* dissociation of NbI5* into NbI4* and I* on the Si-terminated NbSi2(10-12) surface precovered with 13.7 Si atoms/nm², slab cell with a surface area of 1.53 nm²: harmonic transition-state theory on rev-vdW-DF2 (remark: this method missed its lab check on clean surfaces' barriers; the layer has a lower arrangement that the search missed; the barrier may be too high, as the path starts above the reactants' lowest state; no saddle was found on the path; may be too fast, as any rise to the separated fragments isn't counted) log10 of the probability of reaction per surface impingement from the gas at 300 °C 0.0
* bond-breaking step MoO2F2* → MoO2F* + fluorine adatom on molybdenum (110) with a preadsorbed CO density of 10.7 nm⁻², slab cell with a surface area of 1.12 nm²: harmonic transition-state theory on r2SCAN+rVV10//rev-vdW-DF2 (remark: the same calculation in rev-vdW-DF2 missed its lab check on clean surfaces' barriers; the barrier may be too high, as the path starts above the reactants' lowest state; the layer rearranges into a higher form than its reference, and a lower one may exist; any barrier to entering the layer is left out; may be too fast, as any rise to the separated fragments isn't counted) decadic logarithm of the reactive sticking coefficient at 300 °C in the absence of blocking by the layer 0.0
* Mo(PF3)6* → Mo(PF3)5* + PF3* on Si-terminated Mo3Si(110): harmonic transition-state theory on optB88-vdW//rev-vdW-DF2 (remark: the same calculation in rev-vdW-DF2 missed its lab check on barriers) log10 of the probability of reaction per surface impingement from the gas at 300 °C -9.4
* reaction Ti(C6H6)2* → Ti(cyclo[CCHCHCHCHCH])(C6H6)* + H* on Si-terminated C54-TiSi2(111) precovered with 13.2 H per nm², slab cell with a surface area of 1.82 nm²: harmonic transition-state theory on optB88-vdW//rev-vdW-DF2 (remark: the same calculation in rev-vdW-DF2 missed its lab check on clean surfaces' barriers; the layer has a lower arrangement that the search missed; the surface itself rearranges; counts from the reactant's rearranged layer; the search may have missed a lower arrangement of the layer; may include a further rebuilding of the surface; any barrier to entering the layer is left out; may be too fast, as any rise to the separated fragments isn't counted) decadic logarithm of the reactive sticking coefficient at 300 °C in the absence of blocking by the layer -4.5
* Al(CH3)2Cl* → Al(CH3)2* + Cl* on Al/Ni-terminated NiAl(110) with 8.5 preadsorbed CO per nm², slab cell with a surface area of 0.94 nm²: harmonic transition-state theory on rev-vdW-DF2 (remark: this method missed its lab check on clean surfaces' barriers; the saddle has no imaginary mode on a rigid slab; any barrier to entering the layer is left out; may be too fast, as any rise to the separated fragments isn't counted) decadic logarithm of the reactive sticking coefficient at 300 °C in the absence of blocking by the layer -4.2
* Ru(CH2CHCHCH2)(CO)3* dissociation into Ru(CH2CHCHCH2)(CO)2* and CO* on Ru(0001) with 7.5 preadsorbed NH per nm², slab cell with a surface area of 1.59 nm²: harmonic transition-state theory on RPBE//rev-vdW-DF2 (remark: the layer has a lower arrangement that the search missed; may be too fast, as any rise to the separated fragments isn't counted) decadic logarithm of the reactive sticking coefficient at 300 °C in the absence of blocking by the layer -9.2
* reaction Ir(hfac)(CO)2* → Ir(CO)2* + hfac* on Ir(111) precovered with 4.3 C2H5 per nm², 1.61 nm² cell, hfac: hexafluoroacetylacetonate: harmonic transition-state theory on optB88-vdW//rev-vdW-DF2 (remark: the same calculation in rev-vdW-DF2 missed its lab check on clean surfaces' barriers; the barrier may be too high, as the path starts above the reactants' lowest state; any barrier to entering the layer is left out; may be too fast, as any rise to the separated fragments isn't counted) decadic logarithm of the reactive sticking coefficient at 300 °C in the absence of blocking by the layer -9.7
* reaction Co(iPr-dad)2* → Co(CH3CH(CH3)NCHCNCH(CH3)CH3)(iPr-dad)* + H* on Si-terminated CoSi2(111) precovered with 4.0 CH3 per nm², 1.49 nm² cell, iPr-dad: 1,4-diisopropyl-1,4-diazabutadiene: harmonic transition-state theory on rev-vdW-DF2 (remark: this method missed its lab check on clean surfaces' barriers; the layer rearranges into a higher form than its reference, and a lower one may exist; any barrier to entering the layer is left out; may be too fast, as any rise to the separated fragments isn't counted) decadic logarithm of the reactive sticking coefficient at 300 °C in the absence of blocking by the layer -4.0
* reaction SiCl4* → SiCl3* + Cl* on Ni-terminated δ-Ni2Si(100) (axes b < a < c) precovered with 5.7 Cl per nm², slab cell with a surface area of 1.05 nm²: harmonic transition-state theory on optB88-vdW//rev-vdW-DF2 (remark: the same calculation in rev-vdW-DF2 missed its lab check on clean surfaces' barriers; any barrier to entering the layer is left out; DFT didn't follow the whole path; may be too fast, as any rise to the separated fragments isn't counted) decadic logarithm of the reactive sticking coefficient at 300 °C in the absence of blocking by the layer -4.0
* AlCl2–Cl bond-breaking step AlCl3* → AlCl2* + Cl* on Al-terminated RuAl(100) with 11.2 CO nm⁻² preadsorbed, slab cell with a surface area of 1.07 nm²: harmonic transition-state theory on RPBE//rev-vdW-DF2 (remark: the saddle has no imaginary mode on a rigid slab; the layer rearranges into a higher form than its reference, and a lower one may exist; may be too fast, as any rise to the separated fragments isn't counted) decadic logarithm of the reactive sticking coefficient at 300 °C in the absence of blocking by the layer -41.8
* SiH3Cl* → SiH3* + Cl* step on a NiSi(111) slab with Ni/Si termination and 1.9 Me-amd per nm² already adsorbed, 1.54 nm² cell, Me-amd: N,N'-dimethylacetamidinate: harmonic transition-state theory on r2SCAN+rVV10//rev-vdW-DF2 (remark: the same calculation in rev-vdW-DF2 missed its lab check on clean surfaces' barriers; the saddle has no imaginary mode on a rigid slab; the layer rearranges into a higher form than its reference, and a lower one may exist; the search may have missed a lower arrangement of the layer; a lower path, on which other bonds change too, may exist; the barrier may be too low, as DFT didn't follow the whole path; getting through the layer probably has a higher barrier) decadic logarithm of the reactive sticking coefficient at 300 °C in the absence of blocking by the layer -3.7
* reaction HCOOH* → HCO* + OH* on Rh(111) precovered with 2.5 Me-amd per nm², 1.57 nm² cell, Me-amd: N,N'-dimethylacetamidinate: harmonic transition-state theory on optB88-vdW//rev-vdW-DF2 (remark: the same calculation in rev-vdW-DF2 missed its lab check on clean surfaces' barriers; the barrier may be too high, as the path starts above the reactants' lowest state; any barrier to entering the layer is left out) decadic logarithm of the reactive sticking coefficient at 300 °C in the absence of blocking by the layer -0.6
* reaction ScCp2Cl* → Sc(cyclo[CCHCHCHCH])CpCl* + H* on Al/Sc-terminated Al3Sc(111) precovered with 3.4 CH3CH(CH2)CH3 per nm², slab cell with a surface area of 2.03 nm²: harmonic transition-state theory on RPBE//rev-vdW-DF2 (remark: may be too fast, as any rise to the separated fragments isn't counted) decadic logarithm of the reactive sticking coefficient at 300 °C in the absence of blocking by the layer -39.3
* reaction SiH2Cl2* → SiH2Cl* + Cl* on Si-terminated PtSi(011) (axes b < a < c) precovered with 6.3 Cl per nm², slab cell with a surface area of 1.58 nm²: harmonic transition-state theory on rev-vdW-DF2 (remark: this method missed its lab check on clean surfaces' barriers; the barrier may be too high, as the path starts above the reactants' lowest state; the surface itself rearranges; the layer rearranges into a higher form than its reference, and a lower one may exist) decadic logarithm of the reactive sticking coefficient at 300 °C in the absence of blocking by the layer -21.1
* the reaction AlH3(N(CH3)3)* → AlH2(N(CH3)3)* + H* on Al-terminated θ-CuAl2(001) precovered with 6.2 I per nm², 1.46 nm² cell: harmonic transition-state theory on optB88-vdW//rev-vdW-DF2 (remark: the same calculation in rev-vdW-DF2 missed its lab check on clean surfaces' barriers; any barrier to entering the layer is left out; may be too fast, as any rise to the separated fragments isn't counted) decadic logarithm of the reactive sticking coefficient at 300 °C in the absence of blocking by the layer -1.8
* reaction Mo(C6H6)2* → Mo(C6H6)* + C6H6* on Si-terminated tetragonal MoSi2(112) precovered with 1.2 C6H6 per nm², slab cell with a surface area of 1.65 nm²: harmonic transition-state theory on RPBE//rev-vdW-DF2 (remark: the path may rise further; any barrier to entering the layer is left out; only an estimate, as no saddle converged; may be too fast, as any rise to the separated fragments isn't counted) decadic logarithm of the reactive sticking coefficient at 300 °C in the absence of blocking by the layer -12.4